{"formula": "CH2CHI adsorbed on the Rh (111) facet", "xc": "rev-vdW-DF2", "remark": "some starts fell apart, so it may be short-lived", "adsorption zero-point energy difference, adsorbed minus free state [eV]": -0.01, "net Bader charge of the adsorbate [e]": 0.04, "work function shift on adsorption at 1 adsorbate per 1.01 nm² [eV]": -0.92, "highest unscaled harmonic adsorbate frequency ω_max [cm⁻¹]": 3062}
{"formula": "CH2CHCCH adsorbed on the Mo (321) facet", "xc": "rev-vdW-DF2", "adsorption zero-point energy difference, adsorbed minus free state [eV]": 0, "net Bader charge of the adsorbate [e]": -1.63, "work function shift on adsorption at 1 adsorbate per 1.11 nm² [eV]": -0.29, "highest unscaled harmonic adsorbate frequency ω_max [cm⁻¹]": 3017}
{"formula": "AlHF2 on the Al/Rh-terminated (110) surface of RhAl", "xc": "rev-vdW-DF2", "adsorption zero-point energy difference, adsorbed minus free state [eV]": 0.02, "net Bader charge of the adsorbate [e]": 0.13, "work function shift on adsorption at 1 adsorbate per 1.01 nm² [eV]": 0.56, "highest unscaled harmonic adsorbate frequency ω_max [cm⁻¹]": 1753}
{"formula": "TaF5 adsorbed on Si-terminated TaSi2(10-12)", "xc": "rev-vdW-DF2", "adsorption zero-point energy difference, adsorbed minus free state [eV]": 0, "net Bader charge of the adsorbate [e]": -0.35, "work function shift on adsorption at 1 adsorbate per 1.53 nm² [eV]": 0.33, "highest unscaled harmonic adsorbate frequency ω_max [cm⁻¹]": 677}
{"formula": "Si-terminated hexagonal MoSi2(10-11) with adsorbed SiF2I2", "xc": "rev-vdW-DF2", "adsorption zero-point energy difference, adsorbed minus free state [eV]": 0.02, "net Bader charge of the adsorbate [e]": 0.01, "work function shift on adsorption at 1 adsorbate per 1.07 nm² [eV]": -0.02, "highest unscaled harmonic adsorbate frequency ω_max [cm⁻¹]": 918}
{"formula": "C2H6 surface species on a NbSi2(10-12) slab with silicon termination", "xc": "rev-vdW-DF2", "adsorption zero-point energy difference, adsorbed minus free state [eV]": 0.01, "net Bader charge of the adsorbate [e]": -0.03, "work function shift on adsorption at 1 adsorbate per 1.53 nm² [eV]": -0.05, "highest unscaled harmonic adsorbate frequency ω_max [cm⁻¹]": 3005}
{"formula": "BH3 adsorbed on W(110)", "xc": "rev-vdW-DF2", "adsorption zero-point energy difference, adsorbed minus free state [eV]": 0.07, "net Bader charge of the adsorbate [e]": -0.74, "work function shift on adsorption at 1 adsorbate per 1.14 nm² [eV]": -0.10, "highest unscaled harmonic adsorbate frequency ω_max [cm⁻¹]": 2042}
{"formula": "SiCl3N(CH3)2/RuSi(110) (CsCl-type, Ru/Si-terminated)", "xc": "rev-vdW-DF2", "adsorption zero-point energy difference, adsorbed minus free state [eV]": 0.01, "net Bader charge of the adsorbate [e]": -0.01, "work function shift on adsorption at 1 adsorbate per 0.97 nm² [eV]": -0.85, "highest unscaled harmonic adsorbate frequency ω_max [cm⁻¹]": 3026}
{"formula": "C2H2 adsorbed on the Ir (211) facet", "xc": "rev-vdW-DF2", "adsorption zero-point energy difference, adsorbed minus free state [eV]": 0.1, "net Bader charge of the adsorbate [e]": -0.33, "work function shift on adsorption at 1 adsorbate per 1.09 nm² [eV]": -0.27, "highest unscaled harmonic adsorbate frequency ω_max [cm⁻¹]": 2990}
{"formula": "SiH2Cl2 adsorbed on Si-terminated Mo3Si(110)", "xc": "rev-vdW-DF2", "remark": "some starts fell apart, so it may be short-lived", "adsorption zero-point energy difference, adsorbed minus free state [eV]": -0.02, "net Bader charge of the adsorbate [e]": -0.51, "work function shift on adsorption at 1 adsorbate per 1.35 nm² [eV]": 0.34, "highest unscaled harmonic adsorbate frequency ω_max [cm⁻¹]": 1534}
{"formula": "SiCl3N(CH3)2 on the Si-terminated C49-TiSi2(021) surface (a < c < b)", "xc": "rev-vdW-DF2", "adsorption zero-point energy difference, adsorbed minus free state [eV]": 0.02, "net Bader charge of the adsorbate [e]": -0.01, "work function shift on adsorption at 1 adsorbate per 1.36 nm² [eV]": -0.33, "highest unscaled harmonic adsorbate frequency ω_max [cm⁻¹]": 3030}
{"formula": "CH2CCH2 adsorbed on the Pt (111) facet", "xc": "rev-vdW-DF2", "adsorption zero-point energy difference, adsorbed minus free state [eV]": 0.09, "net Bader charge of the adsorbate [e]": 0.00, "work function shift on adsorption at 1 adsorbate per 1.29 nm² [eV]": -0.60, "highest unscaled harmonic adsorbate frequency ω_max [cm⁻¹]": 3051}
{"formula": "SiHCl3 surface species on a CoSi2(111) slab with silicon termination", "xc": "rev-vdW-DF2", "adsorption zero-point energy difference, adsorbed minus free state [eV]": 0.02, "net Bader charge of the adsorbate [e]": -0.04, "work function shift on adsorption at 1 adsorbate per 1.12 nm² [eV]": -0.34, "highest unscaled harmonic adsorbate frequency ω_max [cm⁻¹]": 2235}
{"formula": "AlHI2 on the Al/Ni-terminated (110) surface of NiAl", "xc": "rev-vdW-DF2", "adsorption zero-point energy difference, adsorbed minus free state [eV]": 0.02, "net Bader charge of the adsorbate [e]": 0.10, "work function shift on adsorption at 1 adsorbate per 0.94 nm² [eV]": 0.18, "highest unscaled harmonic adsorbate frequency ω_max [cm⁻¹]": 1596}
{"formula": "Al(CH3)2Cl surface species on a RuAl(100) slab with aluminum termination", "xc": "rev-vdW-DF2", "adsorption zero-point energy difference, adsorbed minus free state [eV]": 0.03, "net Bader charge of the adsorbate [e]": -0.38, "work function shift on adsorption at 1 adsorbate per 1.07 nm² [eV]": 0.31, "highest unscaled harmonic adsorbate frequency ω_max [cm⁻¹]": 3003}
{"formula": "CH3CH(CH3)NC(CH3)NC(CH3)CH3 on Ni-terminated δ-Ni2Si(100), indexed with b < a < c", "xc": "rev-vdW-DF2", "adsorption zero-point energy difference, adsorbed minus free state [eV]": 0.03, "net Bader charge of the adsorbate [e]": -0.30, "work function shift on adsorption at 1 adsorbate per 1.57 nm² [eV]": -0.98, "highest unscaled harmonic adsorbate frequency ω_max [cm⁻¹]": 3074}
{"formula": "Al(CH3CH(CH3)O)(N(CH3)2)2 adsorbed on Al-terminated γ-TiAl(110)", "xc": "rev-vdW-DF2", "adsorption zero-point energy difference, adsorbed minus free state [eV]": 0.06, "net Bader charge of the adsorbate [e]": -1.26, "work function shift on adsorption at 1 adsorbate per 1.83 nm² [eV]": -0.82, "highest unscaled harmonic adsorbate frequency ω_max [cm⁻¹]": 3037}
{"formula": "Al(CH3)2Cp adsorbed on Al/Sc-terminated Al3Sc(111)", "xc": "rev-vdW-DF2", "adsorption zero-point energy difference, adsorbed minus free state [eV]": -0.02, "net Bader charge of the adsorbate [e]": -0.57, "work function shift on adsorption at 1 adsorbate per 1.16 nm² [eV]": -0.30, "highest unscaled harmonic adsorbate frequency ω_max [cm⁻¹]": 3131}
{"formula": "SiH3N(C(CH3)(NCH(CH3)2))(CH(CH3)2) adsorbed on Si-terminated NiSi2(111)", "xc": "rev-vdW-DF2", "adsorption zero-point energy difference, adsorbed minus free state [eV]": 0, "net Bader charge of the adsorbate [e]": -0.05, "work function shift on adsorption at 1 adsorbate per 1.54 nm² [eV]": -0.29, "highest unscaled harmonic adsorbate frequency ω_max [cm⁻¹]": 3033}
{"formula": "cyclo[C(CH2CH3)(SiH3)CHCHCHCH] adsorbate on IrSi(011) with Si termination (axes b < a < c)", "xc": "rev-vdW-DF2", "adsorption zero-point energy difference, adsorbed minus free state [eV]": 0, "net Bader charge of the adsorbate [e]": -1.07, "work function shift on adsorption at 1 adsorbate per 1.57 nm² [eV]": -0.36, "highest unscaled harmonic adsorbate frequency ω_max [cm⁻¹]": 3094}
{"formula": "HF on the Co/Si-terminated (100) surface of CoSi", "xc": "rev-vdW-DF2", "adsorption zero-point energy difference, adsorbed minus free state [eV]": 0.03, "net Bader charge of the adsorbate [e]": -0.04, "work function shift on adsorption at 1 adsorbate per 1.17 nm² [eV]": 0.04, "highest unscaled harmonic adsorbate frequency ω_max [cm⁻¹]": 3596}
{"formula": "CH2CHCCH adsorbed on the Cu (111) facet", "xc": "rev-vdW-DF2", "adsorption zero-point energy difference, adsorbed minus free state [eV]": 0.02, "net Bader charge of the adsorbate [e]": -0.64, "work function shift on adsorption at 1 adsorbate per 0.9 nm² [eV]": -0.59, "highest unscaled harmonic adsorbate frequency ω_max [cm⁻¹]": 3125}
{"formula": "BCl3 adsorbed on the Co (0001) facet", "xc": "rev-vdW-DF2", "adsorption zero-point energy difference, adsorbed minus free state [eV]": -0.02, "net Bader charge of the adsorbate [e]": -0.63, "work function shift on adsorption at 1 adsorbate per 0.85 nm² [eV]": -0.24, "highest unscaled harmonic adsorbate frequency ω_max [cm⁻¹]": 555}
{"formula": "TiI3 on the N/Ti-terminated (100) surface of TiN", "xc": "rev-vdW-DF2", "adsorption zero-point energy difference, adsorbed minus free state [eV]": 0.02, "net Bader charge of the adsorbate [e]": -0.32, "work function shift on adsorption at 1 adsorbate per 1.07 nm² [eV]": 1.06, "highest unscaled harmonic adsorbate frequency ω_max [cm⁻¹]": 301}